Within r2SCAN+rVV10, Mo0.75W0.25Te2/GaS bilayer is found to have an interlayer binding energy of 14.5 meV/Å², an interlayer distance of 3.73 Å and an interface dipole barrier of 0.0407 eV.